Calculations on La3Ru8B6 (Fmmm) (r2SCAN structure, axes a < b < c) with HSE06 yield a product of bulk resistivity and electron mean free path for current along a, with constant mean free path of 14.0 ×10⁻¹⁶ Ω m², a ρλ along the b axis at constant λ of 21.3 ×10⁻¹⁶ Ω m², a resistivity–mean free path product for transport along c, constant-λ approximation of 23.0 ×10⁻¹⁶ Ω m² and a ρλ product (constant mean free path, from the direction-averaged conductivity) of 18.5 ×10⁻¹⁶ Ω m². Calculations on C40 TaSi2 (P6222) with r2SCAN (remark: not checked against measurements) yield a product of bulk resistivity and electron mean free path for current along a, with constant mean free path of 19.3 ×10⁻¹⁶ Ω m², a resistivity–mean free path product for transport along c, constant-λ approximation of 20.6 ×10⁻¹⁶ Ω m² and a (ρ₀λ)_avg, average over transport directions, constant mean free path of 19.7 ×10⁻¹⁶ Ω m². Calculations on Ba$_{2}$MgIr$_{4}$Ge$_{4}$ (Cmcm) (at the r2SCAN equilibrium geometry, lattice constants ordered b < a < c) with LAK yield a product of bulk resistivity and electron mean free path for current along a, with constant mean free path of 25.2 ×10⁻¹⁶ Ω m², a ρλ along the b axis at constant λ of 175 ×10⁻¹⁶ Ω m², a resistivity–mean free path product for transport along c, constant-λ approximation of 23.3 ×10⁻¹⁶ Ω m² and a ρλ product (constant mean free path, from the direction-averaged conductivity) of 34.0 ×10⁻¹⁶ Ω m². Calculations on LuNi4B (P6/mmm) (r2SCAN structure) with r2SCAN with spin–orbit coupling yield a product of bulk resistivity and electron mean free path for current along a, with constant mean free path of 22.8 ×10⁻¹⁶ Ω m², a resistivity–mean free path product for transport along c, constant-λ approximation of 8.97 ×10⁻¹⁶ Ω m² and a ρλ product (constant mean free path, from the direction-averaged conductivity) of 15.1 ×10⁻¹⁶ Ω m². With r2SCAN, we obtain for ZrCu$_{2}$Cd (Fm$\bar{3}$m) (structure optimized with r2SCAN) a ρ₀λ product (constant mean free path approximation) of 15.8 ×10⁻¹⁶ Ω m². With r2SCAN, we obtain for NiAs-type IrSn (P6$_{3}$/mmc) (remark: not checked against measurements) a product of bulk resistivity and electron mean free path for current along a, with constant mean free path of 9.97 ×10⁻¹⁶ Ω m², a resistivity–mean free path product for transport along c, constant-λ approximation of 14.6 ×10⁻¹⁶ Ω m² and a (ρ₀λ)_avg, average over transport directions, constant mean free path of 11.1 ×10⁻¹⁶ Ω m². Calculations on Li$_{2}$PtIn (F$\bar{4}$3m) with r2SCAN with spin–orbit coupling (remark: not checked against measurements) yield a ρ₀λ product (constant mean free path approximation) of 9.71 ×10⁻¹⁶ Ω m². With PBEsol, we obtain for Li$_{2}$RhIn (F$\bar{4}$3m) (structure optimized with r2SCAN) a ρ₀λ product (constant mean free path approximation) of 10.7 ×10⁻¹⁶ Ω m². Calculations on L12 TiPd$_{3}$ (structure optimized with r2SCAN) with PBEsol yield a ρ₀λ product (constant mean free path approximation) of 32.7 ×10⁻¹⁶ Ω m². With PBEsol, we obtain for Pd3Pb2Te2 (Pmmn) (r2SCAN structure, axes a < c < b) a product of bulk resistivity and electron mean free path for current along a, with constant mean free path of 29.4 ×10⁻¹⁶ Ω m², a ρλ along the b axis at constant λ of 27.4 ×10⁻¹⁶ Ω m², a resistivity–mean free path product for transport along c, constant-λ approximation of 48.9 ×10⁻¹⁶ Ω m² and a ρλ product (constant mean free path, from the direction-averaged conductivity) of 33.0 ×10⁻¹⁶ Ω m². With LAK, we obtain for Ca2InN (Cmcm) (r2SCAN structure, axes a < c < b) a product of bulk resistivity and electron mean free path for current along a, with constant mean free path of 18.3 ×10⁻¹⁶ Ω m², a ρλ along the b axis at constant λ of 462 ×10⁻¹⁶ Ω m², a resistivity–mean free path product for transport along c, constant-λ approximation of 35.9 ×10⁻¹⁶ Ω m² and a ρλ product (constant mean free path, from the direction-averaged conductivity) of 35.4 ×10⁻¹⁶ Ω m². Calculations on V$_{3}$GeN (Cmcm) (r2SCAN cell and atomic positions, with b > c > a) with r2SCAN (remark: a lower, magnetic state may exist) yield a product of bulk resistivity and electron mean free path for current along a, with constant mean free path of 11.9 ×10⁻¹⁶ Ω m², a ρλ along the b axis at constant λ of 13.3 ×10⁻¹⁶ Ω m², a resistivity–mean free path product for transport along c, constant-λ approximation of 10.4 ×10⁻¹⁶ Ω m² and a ρλ product (constant mean free path, from the direction-averaged conductivity) of 11.8 ×10⁻¹⁶ Ω m². With r2SCAN, we obtain for CaPd$_{2}$P$_{2}$ (I4/mmm) (remark: not checked against measurements) a product of bulk resistivity and electron mean free path for current along a, with constant mean free path of 16.3 ×10⁻¹⁶ Ω m², a resistivity–mean free path product for transport along c, constant-λ approximation of 9.63 ×10⁻¹⁶ Ω m² and a (ρ₀λ)_avg, average over transport directions, constant mean free path of 13.2 ×10⁻¹⁶ Ω m². Calculations on LaZn$_{5}$ (P6/mmm) (structure optimized with r2SCAN) with HSE06 yield a product of bulk resistivity and electron mean free path for current along a, with constant mean free path of 20.8 ×10⁻¹⁶ Ω m², a resistivity–mean free path product for transport along c, constant-λ approximation of 13.6 ×10⁻¹⁶ Ω m² and a ρλ product (constant mean free path, from the direction-averaged conductivity) of 17.7 ×10⁻¹⁶ Ω m². With LAK, we obtain for L12 NaPb$_{3}$ (structure optimized with r2SCAN) a ρ₀λ product (constant mean free path approximation) of 10.2 ×10⁻¹⁶ Ω m². Calculations on Ta3B2 (P4/mbm) with HSE06 (remark: not checked against measurements) yield a product of bulk resistivity and electron mean free path for current along a, with constant mean free path of 18.7 ×10⁻¹⁶ Ω m², a resistivity–mean free path product for transport along c, constant-λ approximation of 11.8 ×10⁻¹⁶ Ω m² and a (ρ₀λ)_avg, average over transport directions, constant mean free path of 15.6 ×10⁻¹⁶ Ω m².